DFT results

[r2SCAN] orthorhombic Be₂TiO₄ [#64]: atomic volume = 8.3 A^3/atom
[HSE06] tetragonal ordered Zr₀.₇₅Ti₀.₂₅O₂ [#121]: atomic volume = 11.0 A^3/atom
[HSE06] Cd2SeS [I-42d]: atomic volume = 27.1 A^3/atom
[r2SCAN] ZrTaCN [P4/nmm]: atomic volume = 11.6 A^3/atom